Simulation summary

We ran r2SCAN ΔSCF on r2SCAN+rVV10 geometries on a surface Hf atom (bonded to 7 O; 1.5 Å below the adsorbate-free surface's top heavy atom) beside the adsorbed product of the step O-H* + SiMe3(NMe2) → O-SiMe3* + HNMe2 on hydroxylated monoclinic HfO2(-111), with 2.3 terminal OH and 2.3 bridging OH per nm² (coverage 0.76 per nm²) (remark: its lab check passed, but had no case like this; its calibration, in a metal, may not carry over; the product may have lower forms; less sure for a transition metal in a compound) and found that its Hf 4f7/2 core-electron binding energy (CEBE) from the adsorbate-free substrate's vacuum level on a scale anchored to one measured line is 21.64 eV.